Computed values

Ni₅Ti₆Zn (space group C2/m)
functional: DFT (r2SCAN)
magnetisation: 0.23 T
spin polarisation at Fermi level: 29 %

As₂U (space group Pnma)
functional: DFT (r2SCAN)
magnetisation: 0.36 T
spin polarisation at Fermi level: 68 %

CeNaS₂ (space group R3̄m)
functional: DFT (r2SCAN)
magnetisation: 0.12 T

Nb3Fe8Rh (space group P3m1)
functional: DFT (r2SCAN)
magnetisation: 1.30 T
spin polarisation at Fermi level: 4 %

Ga₂Ni₁₅Y₂ (space group R3̄m)
functional: DFT (r2SCAN)
magnetisation: 0.30 T
spin polarisation at Fermi level: -49 %

CsBe2UCl8 (space group R-3)
functional: r²SCAN+U
magnetisation: 0.11 T

Mg₂Ni₃Rh (space group P6₃/mmc)
functional: DFT (r2SCAN)
magnetisation: 0.22 T
spin polarisation at Fermi level: -39 %

Ba₃O₉PaRu₂ (space group P3̄m1)
functional: DFT (r2SCAN)
magnetisation: 0.16 T
spin polarisation at Fermi level: -100 %

CrHfSnO6 (space group P-31c)
functional: r²SCAN+U
magnetisation: 0.23 T

Ba₂O₆PuRu (space group Fm3̄m)
functional: DFT (r2SCAN)
magnetisation: 0.16 T
spin polarisation at Fermi level: 100 %

AgBr₆Mn₂ (space group P3̄1m)
functional: r²SCAN+U+rVV10
magnetisation: 0.45 T
spin polarisation at Fermi level: 100 %

Ge₄Mn₃Ni₄ (space group Immm)
functional: DFT (r2SCAN)
magnetisation: 0.89 T
spin polarisation at Fermi level: -22 %

Co₁₀ScZr (space group Pmmm)
functional: DFT (r2SCAN)
magnetisation: 1.15 T
spin polarisation at Fermi level: -51 %

ordered Hf₀.₃₇₅Zr₀.₅Ti₀.₁₂₅ (space group Pmm2)
functional: DFT (r2SCAN)
magnetisation: 0.024 T
spin polarisation at Fermi level: -2 %

F₁₂K₆Ru (space group R3̄)
functional: DFT (r2SCAN)
magnetisation: 0.12 T
spin polarisation at Fermi level: -100 %

RbMg4Mn6O15 (space group Im-3m)
functional: r²SCAN+U
magnetisation: 0.86 T
spin polarisation at Fermi level: 100 %